According to TASK, a Ga vacancy near the interface of Al2O3 on As-terminated In0.5Ga0.5As(001) (5.4 Å into the In0.5Ga0.5As from interface 1, the upper As-terminated (001) face of In0.5Ga0.5As against Al2O3) (remark: one site in one model; one charge is only metastable; the defect moves or rebonds away from this site; the same calculation in HSE06 missed its lab check) has an energy of the +3/+2 transition level relative to the valence-band edge of In₀.₅Ga₀.₅As of -0.06 eV, an energy of the +3/+1 transition level relative to the valence-band edge of In₀.₅Ga₀.₅As of -0.28 eV and an energy of the +2/+1 transition level relative to the valence-band edge of In₀.₅Ga₀.₅As of -0.51 eV.